Simulation summary

complex formation in water (C₂H₄NO₂⁻ + [Ga(H₂O)₆]³⁺ ⇌ [Ga(C₂H₄NO₂)(H₂O)₄]²⁺ + 2 H₂O), ligand, in any protonation state: acetohydroxamate / ωB97M-V/SMD//B3LYP-D4 with 12 explicit outer waters (remark: this method missed its lab check; the method's mean absolute error on like measurements is 1.8 log units) / lg K for complex formation at 25 °C 12.2 / standard Gibbs free energy change for the reaction at 25 °C -69.4 kJ mol⁻¹